First-principles data

At the r2SCAN+rVV10 level, a vacuum-separated Hf$_{0.5}$Zr$_{0.5}$O$_2$ (001) slab containing 6 cation planes and constructed from the non-centrosymmetric orthorhombic structure (space group Pca2_1) (polar axis c, Hf and Zr in alternate planes, at -3% biaxial strain, bare, faces named by its polarization as cut) (remark: not checked against measurements; the film left that phase as it relaxed, and what it became depends on the search) shows a mean metal–ligand bond distance ⟨d⟩ in metal layer 1 numbered from the positive polar face of 2.037 Å, a mean metal–ligand bond distance ⟨d⟩ in metal layer 2 numbered from the positive polar face of 2.096 Å, a mean metal–ligand bond distance ⟨d⟩ in metal layer 3 numbered from the positive polar face of 2.116 Å, a mean metal–ligand bond distance ⟨d⟩ in metal layer 4 numbered from the positive polar face of 2.116 Å, a mean metal–ligand bond distance ⟨d⟩ in metal layer 5 numbered from the positive polar face of 2.096 Å and a mean metal–ligand bond distance ⟨d⟩ in metal layer 6 numbered from the positive polar face of 2.037 Å.

At the r2SCAN+rVV10 level, a free-standing (101) film of 3 cation layers cut from tetragonal (P42/nmc) HfO2 (indexed on a 3.6 × 3.6 × 5.2 Å cell, in-plane lattice relaxed, with areas as cut, bare) (remark: not checked against measurements; the film left that phase as it relaxed, and what it became depends on the search) shows an average nearest-neighbour bond length in cation plane 1 counted inwards from the surface (mean of upper and lower faces) of 2.155 Å and an average nearest-neighbour bond length in cation plane 2 counted inwards from the surface (mean of upper and lower faces) of 2.154 Å.

According to r2SCAN+rVV10, a vacuum-separated ZrO$_2$ (011) slab containing 5 cation planes and constructed from the non-centrosymmetric orthorhombic structure (space group Pca2_1) (bulk P ∥ c, clean slab) (remark: not checked against measurements; it may have no barrier to the lower form; only metastable) has a mean metal–ligand bond distance ⟨d⟩ in metal layer 1 numbered from the positive polar face of 2.085 Å, a mean metal–ligand bond distance ⟨d⟩ in metal layer 2 numbered from the positive polar face of 2.155 Å, a mean metal–ligand bond distance ⟨d⟩ in metal layer 3 numbered from the positive polar face of 2.126 Å, a mean metal–ligand bond distance ⟨d⟩ in metal layer 4 numbered from the positive polar face of 2.141 Å and a mean metal–ligand bond distance ⟨d⟩ in metal layer 5 numbered from the positive polar face of 2.096 Å.

At the r2SCAN+rVV10 level, a free-standing (100) film of 6 cation layers cut from rutile (P42/mnm) TiO2 (2×2 cell, with 1 × (O replaced by 2 F) on each face per 54 Å² cell) (remark: not checked against measurements) shows a mean cation–anion bond length in cation layer 1 (numbered from the higher-vacuum-level side) of 1.874 Å, a mean cation–anion bond length in cation layer 2 (numbered from the higher-vacuum-level side) of 1.938 Å, a mean cation–anion bond length in cation layer 3 (numbered from the higher-vacuum-level side) of 1.950 Å, a mean cation–anion bond length in cation layer 4 (numbered from the higher-vacuum-level side) of 1.950 Å, a mean cation–anion bond length in cation layer 5 (numbered from the higher-vacuum-level side) of 1.938 Å and a mean cation–anion bond length in cation layer 6 (numbered from the higher-vacuum-level side) of 1.873 Å.

According to r2SCAN+rVV10, an unsupported w-GaN(10$\bar{1}$0) film (P6_3mc, 3 cation layers) (without adsorbed species) (remark: not checked against measurements) has an average nearest-neighbour bond length in cation plane 1 counted inwards from the surface (mean of upper and lower faces) of 1.900 Å and an average nearest-neighbour bond length in cation plane 2 counted inwards from the surface (mean of upper and lower faces) of 1.949 Å.

At the r2SCAN+rVV10 level, a free-standing (10$\bar{1}$0)-cut membrane of corundum-structured Al$_2$O$_3$ (R$\bar{3}$c) comprising 12 cationic layers (indices for (a, b, c) = (4.8, 4.8, 13.0) Å, 2 NH$_3$(ads) per 62 Å² on each side) (remark: not checked against measurements) shows an average nearest-neighbour bond length in cation plane 1 counted inwards from the surface (mean of upper and lower faces) of 1.855 Å, an average nearest-neighbour bond length in cation plane 2 counted inwards from the surface (mean of upper and lower faces) of 1.893 Å, an average nearest-neighbour bond length in cation plane 3 counted inwards from the surface (mean of upper and lower faces) of 1.893 Å, an average nearest-neighbour bond length in cation plane 4 counted inwards from the surface (mean of upper and lower faces) of 1.900 Å, an average nearest-neighbour bond length in cation plane 5 counted inwards from the surface (mean of upper and lower faces) of 1.899 Å and an average nearest-neighbour bond length in cation plane 6 counted inwards from the surface (mean of upper and lower faces) of 1.898 Å.

At the r2SCAN+rVV10 level, a substrate-free cubic CeO$_2$ film (Fm-3m fluorite phase, (111) orientation, 5 cation layers) (5 H$_2$O adsorbed on each surface per 51 Å² cell) (remark: not checked against measurements) shows an average nearest-neighbour bond length in cation plane 1 counted inwards from the surface (mean of upper and lower faces) of 2.334 Å, an average nearest-neighbour bond length in cation plane 2 counted inwards from the surface (mean of upper and lower faces) of 2.349 Å and an average nearest-neighbour bond length in cation plane 3 counted inwards from the surface (mean of upper and lower faces) of 2.350 Å.